{"formula": "polar orthorhombic (Pca21) HfO2 with Si on 3.12% of the cation sites and Ce on 3.12% of the cation sites", "case": "stress-free, one quasi-random Hf30SiCeO64 cell", "xc": "r²SCAN+rVV10", "mean Bader charge of Si [e]": 3.28, "mean Bader charge of Hf [e]": 2.73, "mean Bader charge of Ce [e]": 2.41, "mean Bader charge of O [e]": -1.37}